Simulation summary

## bare TiO2(101) in the anatase structure, reaction Sn(NMe2)4 → Sn(NMe2)3* + NMe2* (dissociative adsorption), 1.16 nm² supercell
r2SCAN+rVV10 results
remark: crowded by its periodic images; charges from the smooth valence density
transition-state Bader charge of the reacting titanium atom: 2.31 e
transition-state Bader charge of the reacting oxygen atom: -1.21 e
transition-state Bader charge of the reacting tin atom: 2.15 e
transition-state Bader charge of the reacting nitrogen atom: -1.22 e